[DFT-PBE] monoclinic Sn3GeSi2N8 (space group Pm), -1.5% uniaxial strain along [010] (remark: doubtful): reciprocal of the direction-averaged inverse hole effective mass = 1.485 m0
[DFT-PBE] monoclinic AlSc2Y2N5 (space group C2/m): reciprocal of the direction-averaged inverse hole effective mass = 0.406 m0
[revPBE+D3(BJ)] rhombohedral MgCaSeTe (space group R3m): reciprocal of the direction-averaged inverse hole effective mass = 0.390 m0, GH = 33.98 GPa, Hill Young's modulus EH = 84.12 GPa, elastic stiffness c11 = 94.32 GPa, elastic stiffness c12 = 30.98 GPa
[DFT (r2SCAN)] cubic Li8Se3O (space group Pm-3m), on the lattice of Li8S3O: reciprocal of the direction-averaged inverse hole effective mass = 0.803 m0
[DFT-PBE] orthorhombic HfAl2SrO6 (space group Imm2), -1.6% biaxial strain in the (001) plane (remark: doubtful): reciprocal of the direction-averaged inverse hole effective mass = 1.181 m0
[DFT-PBE] Ge3Si3N8 (space group Cc), +1% biaxial strain in the (010) plane (remark: doubtful): reciprocal of the direction-averaged inverse hole effective mass = 1.566 m0
[DFT (LDA)] monoclinic AlGa6N7 (space group C2/m) (remark: doubtful): reciprocal of the direction-averaged inverse hole effective mass = 0.699 m0
[PBE+D3(BJ)] trigonal ZnCdSe2 (space group P3m1): reciprocal of the direction-averaged inverse hole effective mass = 0.206 m0
[PBE+D3(BJ)] tetragonal SnCdCa2F8 (space group P4mm): reciprocal of the direction-averaged inverse hole effective mass = 3.206 m0
[DFT-PBE] monoclinic LuGaO3 (space group C2/m): reciprocal of the direction-averaged inverse hole effective mass = 2.401 m0
[GFN1-xTB (tight binding)] tetragonal GeSi4C5 (space group I-4m2): reciprocal of the direction-averaged inverse hole effective mass = 0.687 m0
[PBE+D3(BJ)] K2SnBr6 (space group P4/mnc): reciprocal of the direction-averaged inverse hole effective mass = 1.258 m0
[RPBE] monoclinic GaCuSSe (space group Cc), -2.4% biaxial strain in the (100) plane: reciprocal of the direction-averaged inverse hole effective mass = 0.272 m0, strain-induced change in total energy = 9.502 meV per atom, average in-plane stress (tensile positive) = -2.921 GPa
[DFT (r2SCAN)] bismuth trisulfide, 2D sheet: reciprocal of the direction-averaged inverse hole effective mass = 1.002 m0
[r2SCAN+D3(BJ)] orthorhombic silicon(IV) selenide, +0.5% biaxial strain in the (100) plane: reciprocal of the direction-averaged inverse hole effective mass = 1.302 m0, strain-induced change in total energy = 0.231 meV per atom, average in-plane stress (tensile positive) = 0.297 GPa
[PBE+D3(BJ)] orthorhombic Mo3WS8 (space group Imm2): reciprocal of the direction-averaged inverse hole effective mass = 0.699 m0